First-principles data

[r2SCAN+rVV10] triclinic C24H40FeN2O4 [P-1]: electron effective mass for density of states calculations = 13 m₀, conduction band effective density of states N_c at room temperature = 1.2e+21 per cm³, energy of the next conduction band above the lowest one = 0.36 eV, hole DOS mass m_dh = 24 m₀, N_V (300 K) = 2.9e+21 per cm³, energy offset between the first and second valence bands = 0.05 eV
[r2SCAN+rVV10] Na2GaPuBr6 [R3]: electron effective mass for density of states calculations = 16 m₀, conduction band effective density of states N_c at room temperature = 1.7e+21 per cm³, energy separation to the next conduction band of the same spin = 0.00 eV, opposite-spin CB edge relative to the overall CB minimum = 1.66 eV, hole DOS mass m_dh = 23 m₀, N_V (300 K) = 2.8e+21 per cm³
[r2SCAN+rVV10] triclinic C15H13NO4 [P-1]: electron effective mass for density of states calculations = 8.4 m₀, conduction band effective density of states N_c at room temperature = 6.1e+20 per cm³, energy of the next conduction band above the lowest one = 0.00 eV, hole effective mass = 8.0 m₀, hole DOS mass m_dh = 6.0 m₀, N_V (300 K) = 3.6e+20 per cm³
[DFT-r2SCAN] rhombohedral Rb3WO3F3 [R3]: electron effective mass for density of states calculations = 3.4 m₀, conduction band effective density of states N_c at room temperature = 1.6e+20 per cm³, energy of the next conduction band above the lowest one = 0.32 eV, hole DOS mass m_dh = 34 m₀, N_V (300 K) = 4.9e+21 per cm³, energy offset between the first and second valence bands = 0.18 eV
[r2SCAN+U] monoclinic FeAlCrO4 [C2/c]: electron effective mass for density of states calculations = 0.69 m₀, conduction band effective density of states N_c at room temperature = 1.4e+19 per cm³, energy separation to the next conduction band of the same spin = 0.18 eV, opposite-spin CB edge relative to the overall CB minimum = 0.65 eV, hole effective mass = 6.8 m₀, hole DOS mass m_dh = 8.0 m₀
[r2SCAN+U] orthorhombic LiTl2CoF6 [Immm]: electron effective mass for density of states calculations = 16 m₀, conduction band effective density of states N_c at room temperature = 1.6e+21 per cm³, energy separation to the next conduction band of the same spin = 0.16 eV, hole effective mass = 2.1 m₀, hole DOS mass m_dh = 2.4 m₀, N_V (300 K) = 9.6e+19 per cm³
[r2SCAN+rVV10] triclinic C30H48O [P1]: electron effective mass for density of states calculations = 7.1 m₀, conduction band effective density of states N_c at room temperature = 4.7e+20 per cm³, energy of the next conduction band above the lowest one = 0.84 eV, hole effective mass = 9.4 m₀, hole DOS mass m_dh = 6.8 m₀, N_V (300 K) = 4.4e+20 per cm³
[DFT-r2SCAN] MgZnS2 [R3m]: electron effective mass for density of states calculations = 0.23 m₀, conduction band effective density of states N_c at room temperature = 2.8e+18 per cm³, energy of the next conduction band above the lowest one = 1.95 eV, hole effective mass = 1.0 m₀, hole DOS mass m_dh = 2.5 m₀, N_V (300 K) = 9.9e+19 per cm³
[r2SCAN+rVV10] rhombohedral Cs4BeBi2 [R-3m]: electron effective mass for density of states calculations = 0.28 m₀, conduction band effective density of states N_c at room temperature = 3.8e+18 per cm³, energy of the next conduction band above the lowest one = 1.00 eV, hole effective mass = 1.7 m₀, hole DOS mass m_dh = 3.6 m₀, N_V (300 K) = 1.7e+20 per cm³
[r2SCAN+rVV10] monoclinic KSr2SbCl8 [P2/m]: electron effective mass for density of states calculations = 4.0 m₀, conduction band effective density of states N_c at room temperature = 2e+20 per cm³, energy of the next conduction band above the lowest one = 0.47 eV, hole effective mass = 1.9 m₀, hole DOS mass m_dh = 2.2 m₀, N_V (300 K) = 8.4e+19 per cm³
[r2SCAN+U] triclinic NaFe2Mo3O12 [P-1]: electron effective mass for density of states calculations = 9.7 m₀, conduction band effective density of states N_c at room temperature = 7.5e+20 per cm³, energy separation to the next conduction band of the same spin = 0.01 eV, hole DOS mass m_dh = 17 m₀, N_V (300 K) = 1.7e+21 per cm³, energy separation to the next valence band of the same spin = 1.50 eV
[DFT-r2SCAN] rhombohedral Na4Sc3NpS8 [R-3m]: electron effective mass for density of states calculations = 1.4 m₀, conduction band effective density of states N_c at room temperature = 4e+19 per cm³, energy separation to the next conduction band of the same spin = 0.00 eV, hole effective mass = 1.2 m₀, hole DOS mass m_dh = 2.8 m₀, N_V (300 K) = 1.2e+20 per cm³
[r2SCAN+rVV10] monoclinic YCuMgTe3 [P21/m]: electron effective mass for density of states calculations = 0.52 m₀, conduction band effective density of states N_c at room temperature = 9.4e+18 per cm³, energy of the next conduction band above the lowest one = 0.26 eV, hole effective mass = 0.38 m₀, hole DOS mass m_dh = 0.73 m₀, N_V (300 K) = 1.6e+19 per cm³
[DFT-r2SCAN] KTaP2O6(P2O7) [P212121]: electron effective mass for density of states calculations = 10 m₀, conduction band effective density of states N_c at room temperature = 8.4e+20 per cm³, energy of the next conduction band above the lowest one = 0.00 eV, hole effective mass = 19 m₀, hole DOS mass m_dh = 16 m₀, N_V (300 K) = 1.5e+21 per cm³
[r2SCAN+rVV10] rhombohedral Na4U3S8 [R-3m]: electron effective mass for density of states calculations = 5.4 m₀, conduction band effective density of states N_c at room temperature = 3.2e+20 per cm³, energy separation to the next conduction band of the same spin = 0.02 eV, opposite-spin CB edge relative to the overall CB minimum = 1.04 eV, hole effective mass = 20 m₀, hole DOS mass m_dh = 12 m₀
[DFT-r2SCAN] Mg2Hg2SF6 [Fd-3m]: electron effective mass for density of states calculations = 0.46 m₀, conduction band effective density of states N_c at room temperature = 7.9e+18 per cm³, energy of the next conduction band above the lowest one = 2.34 eV, hole effective mass = 3.6 m₀, hole DOS mass m_dh = 18 m₀, N_V (300 K) = 1.9e+21 per cm³
[DFT-r2SCAN] trigonal CdScPuO6 [P-31c]: electron effective mass for density of states calculations = 1.7 m₀, conduction band effective density of states N_c at room temperature = 5.7e+19 per cm³, energy separation to the next conduction band of the same spin = 0.04 eV, opposite-spin CB edge relative to the overall CB minimum = 0.21 eV, hole effective mass = 2.6 m₀, hole DOS mass m_dh = 4.9 m₀
[r2SCAN+U] tetragonal K3UF7 [I41/a]: electron effective mass for density of states calculations = 32 m₀, conduction band effective density of states N_c at room temperature = 4.5e+21 per cm³, energy separation to the next conduction band of the same spin = 0.00 eV, opposite-spin CB edge relative to the overall CB minimum = 0.87 eV, hole DOS mass m_dh = 47 m₀, N_V (300 K) = 8.1e+21 per cm³
[DFT-r2SCAN] orthorhombic BaSr2WN4 [Pmn21]: electron effective mass for density of states calculations = 0.90 m₀, conduction band effective density of states N_c at room temperature = 2.1e+19 per cm³, energy of the next conduction band above the lowest one = 0.25 eV, hole effective mass = 2.4 m₀, hole DOS mass m_dh = 3.5 m₀, N_V (300 K) = 1.6e+20 per cm³
[r2SCAN+U] rhombohedral Zn2FeAl3O8 [R-3m]: electron effective mass for density of states calculations = 8.7 m₀, conduction band effective density of states N_c at room temperature = 6.4e+20 per cm³, energy separation to the next conduction band of the same spin = 0.01 eV, hole effective mass = 6.9 m₀, hole DOS mass m_dh = 14 m₀, N_V (300 K) = 1.3e+21 per cm³
[DFT-r2SCAN] orthorhombic VIrP [Pnma]: electron effective mass for density of states calculations = 2.3 m₀, conduction band effective density of states N_c at room temperature = 8.5e+19 per cm³, energy separation to the next conduction band of the same spin = 0.33 eV, hole effective mass = 1.1 m₀, hole DOS mass m_dh = 2.0 m₀, N_V (300 K) = 7.2e+19 per cm³
[r2SCAN+rVV10] triclinic C4H12N6O3 [P-1]: electron effective mass for density of states calculations = 13 m₀, conduction band effective density of states N_c at room temperature = 1.2e+21 per cm³, energy of the next conduction band above the lowest one = 0.00 eV, hole effective mass = 5.1 m₀, hole DOS mass m_dh = 4.9 m₀, N_V (300 K) = 2.7e+20 per cm³
[r2SCAN+rVV10] monoclinic Tl3Pm2YSe6 [C2/m]: electron effective mass for density of states calculations = 2.7 m₀, conduction band effective density of states N_c at room temperature = 1.1e+20 per cm³, energy of the next conduction band above the lowest one = 0.14 eV, hole effective mass = 0.28 m₀, hole DOS mass m_dh = 0.30 m₀, N_V (300 K) = 4.1e+18 per cm³
[DFT-r2SCAN] TmLuCu2O2Se2 [P4mm]: electron effective mass for density of states calculations = 0.24 m₀, conduction band effective density of states N_c at room temperature = 3e+18 per cm³, energy of the next conduction band above the lowest one = 0.67 eV, hole effective mass = 0.80 m₀, hole DOS mass m_dh = 2.9 m₀, N_V (300 K) = 1.2e+20 per cm³